| compound | symmetry | system | method | remark | result |
|---|---|---|---|---|---|
| N dangling bond (backed by two Si) near the interface of Si₃N₄ on the polar faces of GaN | - | 1.8 Å into the amorphous Si3N4 from interface 2, the N face, (000-1), of GaN against Si3N4, total charge +1, reaction: among the atoms of N-H + H on an anion, a step that breaks N-H, N-Si and N-H and forms N-H, N-Si and N-H | r²SCAN | one path at one site in one model; not checked against measurements | reaction energy, ΔE -0.99 eV |
| non-crystalline In-Ga oxide of metal composition In:Ga = 2:1 | - | In atom (neighbours O at 2.11, 2.13, 2.15, 2.17 and 2.26 Å; nearest metal In at 3.16 Å; 4.7 Å from the defect) at an O vacancy (charge +1; the missing O was bonded to 3 In and 1 Ga; nearest metals In at 1.9 Å, In at 2.1 Å, Ga at 2.2 Å, In at 2.7 Å and Ga at 3.3 Å) | LAK on r²SCAN geometries | a learned potential made the glass; this form is never the stable one in HSE06 | s contribution to the local spin moment in the PAW sphere 0.001 electrons; on-site p spin magnetisation within the PAW radius 0.001 electrons; d contribution to the atomic spin moment inside the PAW sphere 0.000 electrons |
| gas-phase ion-pair formation e⁻ + InMeI2 → InI2⁻ + CH3⁺ + e⁻ | - | - | B2GP-PLYP-D3(BJ)//ωB97X-D3(BJ) | not checked against measurements | 0 K thermochemical threshold energy 8.93 eV |
| BaCuP | No. 194 | r2SCAN structure | LAK + Boltzmann transport with a constant mean free path | the same calculation in r2SCAN missed its lab check; the mean Hall coefficient's sign depends on the scattering that is assumed; so anisotropic that a polycrystal's value can lie far from the mean | ordinary RH (B ∥ a, B → 0, 295 K) -69.4 ×10⁻¹⁰ m³/C; ordinary Hall resistivity per unit field ρH/B at 295 K for weak B along c (negative for electron-like conduction) 47.7 ×10⁻¹⁰ m³/C; orientationally averaged weak-field ordinary Hall coefficient at 295 K -30.3 ×10⁻¹⁰ m³/C |
| gaseous TeOBr2 | - | name: dibromooxotellurium | ωB97X-D3(BJ) | - | ω_harm (mode 1 of 6, numbered by increasing wavenumber) 86 cm⁻¹; ω_harm (mode 2 of 6, numbered by increasing wavenumber) 180 cm⁻¹; ω_harm (mode 3 of 6, numbered by increasing wavenumber) 198 cm⁻¹; ω_harm (mode 4 of 6, numbered by increasing wavenumber) 269 cm⁻¹; ω_harm (mode 5 of 6, numbered by increasing wavenumber) 278 cm⁻¹; ω_harm (mode 6 of 6, numbered by increasing wavenumber) 938 cm⁻¹ |
| the gas-phase protolysis AlH(CH3)2 + HI → Al(CH3)2I + H2 | - | - | ωB97X-D3(BJ) | - | Al–I internuclear separation for the new bond in the first-listed product 2.47 Å; MBO(Al–I) for the new bond in the first product 1.13; Hirshfeld charge of Al in the first product 0.53 e; second-product H–H separation for the newly formed bond 0.76 Å; second-product Mayer bond order for the new H-H bond 1.00 |
| Ca-doped BaTiO₃ perovskite (4 Ca replacing Ba per 8 f.u.) | - | one quasi-random cell, stress-free, space group Pmm2 | r²SCAN+rVV10 | not checked against measurements | Ca effective coordination number 8.7; largest deviation of Ca from its ideal lattice site 0.60 Å; average Ti bond length 1.928 Å; minimum first-shell bond length R_min of Ti 1.789 Å; Ti effective coordination number 5.2; largest deviation of Ti from its ideal lattice site 0.30 Å |
| clean Ru(0001) | - | reaction [C6H15O3Si]* + Hf(NMe2)4 → NMe2* + [C6H15O3Si]Hf(NMe2)3* (Hf(NMe2)4 = tetrakis(dimethylamido)hafnium) at a full inhibitor layer of trimethoxy(propyl)silane (bound by Si(nPr)(OMe)3 → SiC6H15O3* + ½ H2; 1.9 per nm²), 1.57 nm² cell | optB88-vdW//r²SCAN+rVV10 | not checked against measurements | reaction energy from the separated reactants to the adsorbed products -0.04 eV |